trigonal HgBi₂(101̄0) surface (space group P3̄m1), 11.7 Å thin film by rVV10 (remark: doubtful: it includes the strain energy of another functional's geometry) → γ_surf 0.63 J m⁻²